{"formula": "(101̄2)-oriented trigonal Rh₃Zn₂Ge surface", "sg": "P3̄m1", "xc": "learned potential, on a structure that it relaxed and DFT didn't", "adsorption energy of CO by a learned potential, which relaxed the structure [eV]": -1.73}
{"formula": "(010)-oriented orthorhombic PtSi surface", "sg": "Pnma", "xc": "PET-MAD, on a structure that it relaxed and DFT didn't", "adsorption energy of CO by a learned potential, which relaxed the structure [eV]": -1.02}
{"formula": "(103)-oriented tetragonal Pd₂SBr₂ surface", "sg": "I4₁/amd", "xc": "learned potential, on a structure that it relaxed and DFT didn't", "adsorption energy of CO by a learned potential, which relaxed the structure [eV]": -1.17}